orthorhombic Au₃Y₂Si (space group Pmm2), biaxially strained by +1% in the (100) plane; MS-PBEl; calculated band gap 0.00 eV
hexagonal Pd₂AsTe (space group P6̄m2); r²SCAN; Debye temperature (elastic) 196.2 K